{"formula": "InAl₅As₅Sb", "sg": "Cm, No. 8", "case": "+0.8% strain applied along the [010] axis", "xc": "B1WC", "theoretical Eg^dir [eV]": 1.755}
{"formula": "ordered Ga₀.₆₂₅Al₀.₃₇₅P", "sg": "Amm2, No. 38", "case": "-1% strain applied along the [001] axis", "xc": "LDA", "theoretical Eg^dir [eV]": 1.396}